According to r²SCAN+rVV10, Co2Mn3S4Br2 (space group P-4m2) has a maximum local magnetic moment of 4.13 Bohr magnetons, a saturation magnetization of 0.00 T and an E(lowest non-FM order) − E(FM) of -200 meV per magnetic atom. According to evGW0 from PBE, SiPN3 (space group Cc, monoclinic) has a minimum vertical QP gap in eigenvalue-only self-consistent GW with fixed W (evGW0) of 6.83 eV. According to r²SCAN+rVV10, thallium cadmium hafnium sulfide (Tl2Cd2Hf3S9) (space group C2/m, monoclinic) has a theoretical density of 6.73 g/cm³, an E_hull (compound itself excluded from the hull) of 69 meV atom⁻¹ and an energy of cohesion of 4.69 eV per atom. According to r2SCAN meta-GGA, titanium monosulphide (space group R-3m, rhombohedral) has a maximum local magnetic moment of 1.05 Bohr magnetons, a saturation magnetization of 0.00 T and a Fermi-level spin polarization magnitude of 0.0 %. At the r²SCAN+rVV10 level, Ir3TeBr7 (space group Cm, monoclinic) shows a formation enthalpy of -0.3 eV per atom. According to r2SCAN meta-GGA, barium yttrium sulfide (BaY2S4) (space group Cmcm, orthorhombic) has a net magnetic moment μ of 0.0 μ_B/atom. According to r²SCANh, zinc beryllium oxide (ZnBe2O3) (space group Cc, monoclinic) has a theoretical lowest direct bandgap of 5.33 eV and a theoretical density of 4.44 g/cm³. According to DFT (PBE), CaB2O2F4 (space group Fdd2) has a theoretical density of 2.78 g/cm³ and an energy of cohesion of 5.85 eV per atom.